Computed values

Compound, Space group, Method, Result
K3Sr2PaS6, C2/m, r²SCAN+rVV10, "m_e* (DOS) 21 m_0; effective density of states at the conduction band edge at 300 K 2.4e+21 cm^-3; ΔE to next CB 0.16 eV; effective mass (holes) 2.9 m_0; m*_DOS,h 6.3 m_0; 300 K effective density of valence-band states N_V 4e+20 cm^-3"
FeRhAs6, C2/m, r²SCAN, As 4p orbital occupancy per atom 3.3; centre of gravity of the occupied As 4p states with respect to the Fermi energy -3.58 eV
LiLa5Si4ON10, P1, r²SCAN, elastic constant C24 15.6 GPa; elastic constant C25 20.1 GPa; elastic constant C26 -6.1 GPa; elastic constant C34 -22.2 GPa; elastic constant C35 9.7 GPa; elastic constant C36 -8.9 GPa
BaTaSbO6, P-31c, r²SCAN, calculated direct band gap 3.55 eV; calculated band gap with SOC 3.53 eV
NaGdP4O12, P21/c, r²SCAN, out-of-plane hole effective mass (⊥ ab) 4.2 m_0; hole effective mass along the b axis 11 m_0
La2CrO5, Pnma, r²SCAN+U, mean Bader basin volume V_Bader of La 18.8 Å3; mean Bader basin volume V_Bader of Cr 8.0 Å3; mean Bader basin volume V_Bader of O 15.0 Å3
ordered YTe0.75S0.25, Cmmm, r²SCAN+rVV10, centre of gravity of the occupied S 3p states with respect to the Fermi energy -5.65 eV
Hf2V3Mn, R-3m, r²SCAN, plasma frequency 2.99 eV; rms Fermi velocity ⟨v_F²⟩^(1/2) 2.51 ×10⁵ m/s; product of resistivity and mean free path 16.1 ×10⁻¹⁶ Ω m²; min. plasma freq. 2.93 eV; largest principal plasma frequency 3.02 eV; ρ × λ (best axis) 15.9 ×10⁻¹⁶ Ω m²
Co21Ge2B6, Fm-3m, r²SCAN, compression modulus 239 GPa
La2Ag3In5, Cmc21, r²SCAN, DOS at the Fermi level 0.41 per eV per atom
Nb2(PO4)3, C2/c, r²SCAN, mean Bader basin volume V_Bader of Nb 9.5 Å3; mean Bader basin volume V_Bader of P 2.8 Å3; mean Bader basin volume V_Bader of O 16.5 Å3
ZrRhPdIn, F-43m, r²SCAN, shortest Rh–In distance 2.83 Å; shortest Zr–Pd distance 2.83 Å
EuIrP, P213, r²SCAN, centre of gravity of the occupied P 3p states with respect to the Fermi energy -4.49 eV
Na2Ag2Br5, Ima2, r²SCAN+rVV10, Ag 4d PDOS at E_F (states/eV/Ag atom) 0.48; Br 4p PDOS at E_F (states/eV/Br atom) 0.44
Ba2Pt, P42/mnm, r²SCAN, average volume per atom 43.7 Å³/atom
Ag8Au2Ga, C2/m, r²SCAN, Fermi-level DOS including spin-orbit effects 0.28 per eV per atom